| Formula | Space group | System | Functional | Remark | E$_{surf}$ [J/m²] | experimental value |
|---|---|---|---|---|---|---|
| La3RhPt2Sn3 | P-62m | (10-10) surface, 13.1 Å film | r2SCAN | - | 1.2 | - |
| Zr$_8$CN$_2$ | C2/m, no. 12 | (010) face, 3.8-Å-thick slab | PBEsol | - | 2.0 | - |
| Mn4FeNi5 | C2/m | (110) surface, 7.7 Å film | MEAM (force field) | - | 1.6 | - |
| ordered In$_{0.25}$Al$_{0.75}$Sb | R3m, no. 160 | (11-20) face, 6.6-Å-thick slab | LDA | doubtful: it includes the strain energy of another functional's geometry | 0.7 | - |
| Ni3Al | P63/mmc | (10-10) surface, 8.7 Å film | MACE-MPA-0 (machine-learned potential) | - | 2.2 | - |
| HgZn4SeTe4 | Cm | (010) surface, 4.3 Å film | PET-MAD-S 1.6 (machine-learned potential) | - | 0.3 | - |
| SrH$_4$N$_2$ | I4$_1$/amd, no. 141 | (001) face, 13.6-Å-thick slab | SCAN | doubtful: it includes the strain energy of another functional's geometry | 0.4 | - |
| Bi$_2$NiTi$_4$ | I4/mcm, no. 140 | (100) face, 10.5-Å-thick slab | r2SCAN | - | 1.3 | - |
| HgAgSI | P2$_1$2$_1$2$_1$, no. 19 | (010) face, 7.6-Å-thick slab | PBEsol | - | 0.1 | - |
| Pt$_5$Co | P4/mmm, no. 123 | (110) face, 7.7-Å-thick slab | EAM (force field) | - | 2.3 | - |
| Ni$_5$Pt$_2$Co$_2$ | C2/m, no. 12 | (001) face, 10.8-Å-thick slab | PBEsol | - | 2.5 | - |
| GaHg$_2$CsSe$_4$ | I222, no. 23 | (001) face, 13.7-Å-thick slab | r²SCAN+SOC | doubtful: it includes the strain energy of another functional's geometry | 0.1 | - |
| In$_4$La$_5$Sr | P4/mmm, no. 123 | (110) face, 8.3-Å-thick slab | r2SCAN | - | 0.7 | - |
| SnV$_7$ | I4/mmm, no. 139 | (100) face, 8.5-Å-thick slab | PBEsol | - | 2.4 | - |
| NbAlO$_4$ | C2/c, no. 15 | (010) face, 5.0-Å-thick slab | MACE-MPA-0 (machine-learned potential) | - | 1.1 | - |
| BiCuO$_2$ | C2/m, no. 12 | (010) face, 9.0-Å-thick slab | vdW-DF2 | doubtful: it includes the strain energy of another functional's geometry | 0.4 | - |
| CuSc$_3$ | Pnma, no. 62 | (010) face, 13.0-Å-thick slab | r²SCAN+D3(BJ)-ATM | - | 1.7 | - |
| AlGaAu$_2$Ba | I-4m2, no. 119 | (100) face, 8.9-Å-thick slab | SG4 | doubtful: it includes the strain energy of another functional's geometry | 0.9 | - |
| hcp Ag | P6$_3$/mmc, no. 194 | (10-11) face, 4.4-Å-thick slab | BLYP | doubtful: it includes the strain energy of another functional's geometry | 0.5 | Ag (phase not stated): mean surface energy = 1.12 J/m² (at melting point) |
| HfTiPd4Al2 | P-6m2 | (11-20) surface, 10.6 Å film | HISS | doubtful: it includes the strain energy of another functional's geometry | 2.0 | - |
| Pd$_4$Cr | I4/m, no. 87 | (001) face, 5.8-Å-thick slab | HSE06 | not the ground state; doubtful: it includes the strain energy of another functional's geometry | 1.4 | - |
| Ag$_2$PtMg$_6$ | P-3m1, no. 164 | (10-10) face, 12.2-Å-thick slab | MS-PBEl | doubtful: it includes the strain energy of another functional's geometry | 0.9 | - |
| AgAu$_5$ | P-62m, no. 189 | (10-10) face, 12.9-Å-thick slab | PBEsol | - | 1.2 | - |
| Al$_6$CoRh$_2$Ru$_3$ | Immm, no. 71 | (001) face, 18.8-Å-thick slab | LDA | doubtful: it includes the strain energy of another functional's geometry | 2.6 | - |
| CdHg2Se3 | Cc | (010) surface, 13.0 Å film | SevenNet-l3i5+D3(BJ) (machine-learned potential) | - | 0.4 | - |
| MnFe3Co | Imm2 | (100) surface, 4.8 Å film | r2SCAN | doubtful: it includes the strain energy of another functional's geometry | 1.7 | - |
| HfLi$_2$K$_2$Se$_4$ | C2/m, no. 12 | (010) face, 8.0-Å-thick slab | PBEsol | - | 0.4 | - |
| MgTi2Ir2 | P4/mbm | (100) surface, 11.1 Å film | r²SCAN+SOC | doubtful: it includes the strain energy of another functional's geometry | 2.3 | - |
| ZrYAs | P4/nmm, no. 129 | (100) face, 6.1-Å-thick slab | HSE06 | doubtful: it includes the strain energy of another functional's geometry | 1.5 | - |
| face-centered cubic Zr | - | (110) face, 4.7-Å-thick slab | EAM (force field) | - | 1.6 | Zr (α (hcp), P63/mmc): mean surface energy = 1.9 J/m² |
| Cu$_5$Ag | Cmmm, no. 65 | (010) face, 21.9-Å-thick slab | BEEF-vdW | doubtful: it includes the strain energy of another functional's geometry | 1.4 | - |
| FrLuSe2 | R-3m | (11-20) surface, 10.3 Å film | HSE12s | doubtful: it includes the strain energy of another functional's geometry | 0.5 | - |